crystal & space group & system & method & result \\
\hline
rhombohedral ordered Ba$_{0.25}$Sr$_{0.25}$Ca$_{0.5}$Zr$_{0.5}$Ti$_{0.5}$O$_3$ & R3m, No. 160 & - & r²SCAN & energy of formation -3.49 eV per atom \\
Hf5Nb3CN7 & Pm & neutral Nb vacancy (site 3 of 3), 32-atom cell, from the pure elements & PET-MAD-S 1.6 (machine-learned potential) & defect formation energy 0.51 eV \\
monoclinic In$_6$GaP$_5$As$_2$ & Cm, No. 8 & neutral Ga antisite on the As site (GaAs) (site 2 of 2), periodic cell with 42 atoms & rMS-RPBEl & calculated gap between filled and empty levels 0.000 eV \\
orthorhombic FrHO & Cmc2$_1$, No. 36 & - & RS-DDH & calculated widest gap near the Fermi level 5.782 eV; calculated gap between filled and empty levels 5.782 eV \\